Computed values

PdNi4Cu3 (P2/c), Ag substituting for Pd, 1 in 4 by PBEsol (remark: doubtful: the average over energy may be far from the value at the Fermi level itself, and can even change the other way) → spin polarisation in the vicinity of the Fermi level -40.49 %
intermetallic Co4Pt5Cu (Cm) by r²SCAN → volume 13.4 Å³/atom
intermetallic HfZrRuRh (F-43m), point defect V_Hf^{×}, 32-atom cell, from the pure elements by HSE06 (remark: doubtful: it includes the strain energy of another functional's geometry) → ΔE_f 1.92 eV
scandium zirconium titanium phosphide ScZrTi2P2 (I4mm), point defect B_P (next to 4 Sc, 4 Ti and 1 Zr), 1 in 10 by r²SCAN → lattice parameter along the a axis 3.693 angstrom, lattice parameter c 14.37 angstrom, average of the 9 shortest interatomic distances from the doping site 2.597 angstrom, change in average atomic volume -1.106 %
scandium zirconium sulfide Sc2ZrS3 (P6_3/mmc), point defect S_i^{×}, 36-atom cell by PBEsol → average DOS within approximately ±0.4 eV of the Fermi level 0.485 states/eV per atom
C1 La4 Se3 (010) surface (P2/c), 8.4 Å film by BLYP (remark: doubtful: it includes the strain energy of another functional's geometry) → γ_surf 0.55 J m⁻²
Ca1 Ge2 Ni1 Si1 (100) surface (I4mm), 4.2 Å film by TM (remark: doubtful: it includes the strain energy of another functional's geometry) → γ_surf 1.14 J m⁻²
intermetallic Rh4Ag5 (I4/mmm) by PET-OMAD-S (machine-learned potential) → volume 15.1 Å³/atom
In2TeSe (P-3m1), sheet, 1 layer by LDA (remark: doubtful) → CBM depth below vacuum 4.36 eV
TaW3N4 (P-6m2), (11-20) surface, 5.7 Å film by PBEsol → γ_surf 2.25 J m⁻²
intermetallic Au3CuSn3 (R-3) by HSE06 → formation energy per atom -0.03 eV per atom
intermetallic Au3Ag6In2 (C2/m) by PBEsol → lowest optical phonon frequency at Γ (imaginary shown as negative) 42.53 1/cm
intermetallic Y3CuAg2 (P4/mmm) by r²SCAN → arithmetic mean of the Voigt and Reuss shear moduli 33.08 GPa, E_Hill 86.21 GPa, elastic stiffness constant C11 114.5 GPa, elastic stiffness constant C12 48.13 GPa, elastic stiffness constant C13 55.57 GPa, elastic stiffness constant C33 108.9 GPa
platinum palladium silicide PtPdSi (Pm), point defect As_Si (site 3 of 3), 1 in 12 by OFR2 → average DOS within approximately ±0.4 eV of the Fermi level 0.190 states/eV per atom
FeCoPt4Ni4 (P4mm), (110) surface, 7.5 Å film by HISS (remark: doubtful: the cells may be in different spin or electronic states, so their differences needn't come from the stated change) → average DOS within approximately ±0.2 eV of the Fermi level 0.271 states/eV per atom, spin polarisation in the vicinity of the Fermi level -13.95 %, maximum site-projected spin moment 3.459 Bohr magnetons
iridium gold silicide Ir2AuSi2 (I4/mmm) by PBEsol → volume 15.1 Å³/atom
radium palladium oxide Ra2PdO3 (Immm) by HSE06 → lattice parameter along the a axis 3.986 angstrom, unit cell dimension b 4.134 angstrom, lattice parameter c 13.60 angstrom, density 8.986 g/cm^3, average distance from each atom to its closest neighbor 2.297 angstrom, smallest interatomic separation 2.050 angstrom
intermetallic Zr3Pt3ZnAl2 (010) surface (Amm2), 12.2 Å film by HSEsol+SOC → average DOS within approximately ±0.2 eV of the Fermi level 0.454 states/eV per atom
CdCl2-type MgCl2, two-dimensional structure, 2 layers by r²SCAN+D3(BJ) → ionization potential (IP) 8.57 eV
ZnP2 (Pna21), (010) surface, 7.6 Å film by r²SCAN (remark: doubtful) → workfunction 5.20 eV
2H-AlN, point defect Ru_Al, 1 in 36 by HSE06 (remark: doubtful: it includes the strain energy of another functional's geometry) → ΔE_sub 6.74 eV
intermetallic Y3MgZnGa (Cm) by PBEsol → bulk modulus B_0 60 GPa
barium magnesium sulfide BaMgS2, (001)-oriented film, about 9 Å thick (on the ordered crystal's own axes), with Ca for the outermost Ba by HISS → CBM depth below vacuum 2.32 eV
Ge1 Si2 Sn1 (Fmm2) by r²SCAN → lattice parameter along the a axis 4.055 angstrom, unit cell dimension b 9.710 angstrom, lattice parameter c 10.33 angstrom, density 4.040 g/cm^3, average distance from each atom to its closest neighbor 2.450 angstrom, minimum pair distance r_min (H atoms omitted) 2.391 angstrom
K2HfTaO6 (Fm-3m), Sr substituting for K, 1 in 8 by PBEsol → average DOS within approximately ±0.4 eV of the Fermi level 0.425 states/eV per atom
Al1 Be1 Cl1 Na4 O12 Si4 (I-4), point defect Si_i^{×}, 46-atom cell by PBEsol → calculated max. energy gap near E_F 2.563 eV, calculated electronic gap between occupied and empty levels 1.353 eV
intermetallic ScZn2Ga2 (I4/mmm), point defect Si_Ga, 1 in 10 by PBEsol → ΔE_sub 0.08 eV
CsNbCl6 (R-3m) by HSE06 → calculated max. energy gap near E_F 3.188 eV, calculated electronic gap between occupied and empty levels 3.188 eV
magnesium nickel oxide MgNi2O4 (C2/m), point defect Ge_Ni (site 1 of 3), 1 in 8 by vdW-DF2 (remark: doubtful: the average over energy may be far from the value at the Fermi level itself, and can even change the other way) → average DOS within approximately ±0.4 eV of the Fermi level 0.298 states/eV per atom
K2NaSbO4 (I-4), (100) surface, 9.2 Å film by r²SCAN → CBM depth below vacuum 3.10 eV
intermetallic InSn2 (001) surface (I4/mmm), 22.1 Å film by LDA → average DOS within approximately ±0.2 eV of the Fermi level 0.535 states/eV per atom
Na2SrSnCl6 (R3), neutral Sr-on-Na antisite (site 1 of 2), 30-atom cell by r²SCAN → net spin magnetic moment per cell 1 Bohr magnetons, maximum site-projected spin moment 0.393 Bohr magnetons